crystal; space group; system; functional; remark; result
Ti₃MoAl₂; Cmmm; -; DFT (PBEsol); -; DOS within ~0.4 eV of E_F 0.626 states/eV per atom
Na₂Li₂IrO₄; C2/m; -; optB88-vdW; doubtful: it includes the strain energy of another functional's geometry; formation energy from the elements -1.69 eV atom⁻¹
NbZr₂Te₃SSe₂; Cm; -; optB88-vdW; -; average volume per atom 27.0 Å3/atom
CaAgAs₂; P4/nmm; -; DFT (PBEsol); -; average volume per atom 20.5 Å3/atom
NbCu₂Al; P4/mmm; -; PET-OMat-S (machine-learned potential); -; lowest Γ-point phonon frequency excluding acoustic modes (imaginary reported as negative) 148.8 cm⁻¹
Ca₈Pd; Fm3̄m; -; DFT (PBEsol); doubtful; "DOS within ~0.2 eV of E_F 0.975 states/eV per atom; ν_H 0.288; longitudinal acoustic velocity (polycrystalline average) 4.016 km/s; speed of sound (shear waves, polycrystal) 2.191 km/s; Debye temperature from elastic constants 217.1 K"
Ca₈Co; Fm3̄m; [110] axis strained uniaxially by -1.5%; HSE12s; -; average volume per atom 38.9 Å3/atom
KNaAl₂Ge₂; P4mm; -; DFT (PBEsol); -; "unit cell dimension a 4.216 Å; lattice constant c 7.923 Å; crystallographic density D_x 3.081 g/cc; ⟨d_NN⟩ 2.816 Å; smallest first-neighbour distance of aluminum 2.615 Å; maximum first-shell Al–neighbour separation r_max 2.631 Å"